a-InGaZnO4 model prepared by cooling at 270 K/ps, H atom (neighbours Zn at 1.55 Å (which has 2 O); nearest O at 2.62 and 2.65 Å) at interstitial H (charge -1; as H on metal; nearest metals Zn at 1.6 Å, Ga at 2.4 Å, Ga at 2.6 Å, Zn at 3.3 Å and Zn at 3.4 Å) / HSE06 on r2SCAN geometries (remark: such values missed their lab check, which had only other elements; a learned potential made the glass; usually not the lowest form at this charge; includes a lasting rearrangement of the glass) / C_Q (e²qQ/h) of ²H: 0.068 MHz / quadrupolar asymmetry parameter ηQ: 0.11